First-principles data

Formula; Case; Method; Remark; Isotropic value of the ⁶⁷Zn hyperfine A tensor [MHz]; Principal ⁶⁷Zn HFCC (smallest in magnitude) [MHz]; Principal ⁶⁷Zn HFCC (middle in magnitude) [MHz]; ⁶⁷Zn hyperfine coupling A_zz (largest-magnitude principal value) [MHz]
amorphous In-Ga-Zn-O (In:Ga:Zn = 1:3:2); "Zn atom (neighbours O at 1.97, 1.97, 2.01 and 2.10 Å; nearest metal Ga at 3.11 Å; 3.7 Å from the defect) at an O vacancy with one H 3.9 Å away (charge 0; as H on metal; the missing O was bonded to 2 Ga and 1 Zn; the metals nearest to the vacant site are Zn at 1.4 Å, Ga at 1.9 Å, Ga at 2.3 Å, Zn at 3.1 Å and Zn at 3.7 Å)"; LAK on r2SCAN geometries; "not checked against measurements; a learned potential made the glass; the isotropic part lacks core polarization; this form is never the stable one in HSE06"; 12.7; 11.7; 11.8; 14.7